LDA predicts that ordered Sn2Cd0.5Hg0.5SeTe2 [#5] has a density of states within about 0.4 eV of the Fermi level of 0.334 states/eV per atom.
SOGGA11 predicts that a Lu-for-Ti substitution (site 3 of 3) in Ba2Ti6O13 [#12] (sublattice concentration 1/12) has a density of states within about 0.4 eV of the Fermi level of 0.323 states/eV per atom.